DFT results

## ordered Y$_2$Si$_{2.5}$Ge$_{0.5}$ [#12]
DFT-PBEsol results
electronic density of states near the Fermi level (within about 0.4 eV): 0.314 states/eV per atom
ΔH$_{mix}$ relative to Y$_2$Ge$_3$ (Immm) and Y$_2$Si$_3$ (Immm): 4.890 meV atom⁻¹

## CsCl-type CsH [Pm-3m], (110) surface, 10.5 Å film
DFT-r2SCAN results
valence band maximum below the vacuum level: 3.02 eV

## chalcopyrite AgInSe2 [I-42d], (110) surface, 6.4 Å film
DFT (LDA) results
electron affinity (EA): 4.50 eV

## Li3 S1 Se3 Ta1 [#160], neutral S vacancy (V$_{\mathrm{S}}$), supercell size: 32 atoms
DFT-r2SCAN results
mean radial displacement of the defect's first coordination shell (positive outward): -0.041 angstrom
greatest distance moved by any host atom: 0.272 angstrom